| Crystal | System | Method | Remark | Average formation energy per adsorbate with respect to F₂ gas, 6.6 adsorbates/nm² [eV] | Average formation energy per adsorbate with respect to F₂ gas, 8.8 adsorbates/nm² [eV] | Average formation energy per adsorbate with respect to F₂ gas, 13.1 adsorbates/nm² [eV] | Average formation energy per adsorbate with respect to F₂ gas, 15.3 adsorbates/nm² [eV] | Average formation energy per adsorbate with respect to F₂ gas, 17.5 adsorbates/nm² [eV] |
|---|---|---|---|---|---|---|---|---|
| atomic fluorine on Al-terminated gamma-TiAl(110) | slab area 1.37 × 10⁻¹⁴ cm² per cell | rev-vdW-DF2 | not checked against measurements; the surface itself rearranges; lies above a mixture of thinner and denser layers in rev-vdW-DF2 | -4.40 | -4.37 | -4.42 | -4.42 | -4.42 |